Calculations on SrScS2 [R-3m] with HISS yield a DOS near E_F (about ±0.4 eV) of 0.345 states/eV per atom.
With PBEsol, we obtain for Zr8Au4Zn3Hg [Immm] a DOS near E_F (about ±0.4 eV) of 0.914 states/eV per atom.
With r2SCAN, we obtain for Ti2MoRh [P4/mmm] (P4/mmm configuration, 33% heteroatomic pairs) a DOS near E_F (about ±0.4 eV) of 0.750 states/eV per atom and a ΔE vs. Fm-3m order of 3.872 meV/atom.
With optB88-vdW, we obtain for Y7Ni2TeSe [Imm2] a DOS near E_F (about ±0.4 eV) of 0.948 states/eV per atom.